Computed values

the (110) BiAgSr₂ surface (Fm3̄m) (11.2 Å film) was studied in MACE-MPA-0 (machine-learned potential), where its γ_surf equals 0.45 J/m2.